First-principles data

| crystal | space group | system | functional | remark | isotropic hyperfine coupling constant of ¹⁷⁷Hf [MHz] | axial hyperfine constant b of hafnium-177 with A∥ = a + 2b [MHz] |
|---|---|---|---|---|---|---|
| HfO2 | Pca21 | C on O's site, charge +3, spin 1/2, on the O site with 4 Hf at a mean 2.18 Å, about C1 symmetry, nucleus: Hf with 7 O at 2.03 to 2.28 Å, 4.77 Å from the atom with the most spin | DD-PBE0 on HSE06 geometries | the electron may be partly the host's own; the isotropic part lacks core polarization | 12.3 | 0.67 |
| HfZrO4 | Pc | vacancy of O next to a vacancy of Zr, polar orthorhombic phase, Hf and Zr in alternate (001) planes, charge -1, spin 1/2, on the O site with 1 Hf and 2 Zr at a mean 2.11 Å, about C1 symmetry, nucleus: Hf with 7 O at 2.09 to 2.23 Å, 2.09 Å from the atom with the most spin | DD-PBE0 on HSE06 geometries | this charge is never the stable one; the isotropic part lacks core polarization | -16.4 | -0.83 |
| tetragonal hafnium silicate (HfSiO$_{4}$) | I4$_{1}$/amd | F atom occupying an O lattice site (FO), charge 0, spin 1/2, about Cs symmetry, nucleus: Hf with 8 O at 2.11 to 2.26 Å, 4.82 Å from the atom with the most spin | PBEsol on HSE06 geometries | this charge is never the stable one; the isotropic part lacks core polarization | 20.4 | 1.39 |